DFT results

| Compound | Symmetry | System | Method | DOS near E<sub>F</sub> (about ±0.4 eV) [states/eV per atom] |
|---|---|---|---|---|
| Pb3Si3Ge2 | Pmm2 | - | WC | 0.220 |
| Pt4S2Se5Te | P3m1 | +1.5% biaxial strain in the (0001) plane, other dimensions held | r²SCAN+rVV10 | 0.257 |
| Cu3Au-type Pt<sub>3</sub>In | - | - | LDA | 0.657 |
| YCuSi | Cmcm | - | GGA-PBEsol | 0.446 |